Simulation summary

We ran DFT (r2SCAN) on tetragonal Ba₃Sc₂Te₂O₁₂ (P-4m2, No. 115) and found that its energy of formation is -2.6 eV per atom.